First-principles data

r2SCAN meta-GGA run on Sc8As3PTe4 (space group R-3m) finished: mean Bader charge (Sc) = 1.62 e, mean Bader charge (As) = -1.88 e, mean Bader charge (P) = -2.01 e, mean Bader charge (Te) = -1.32 e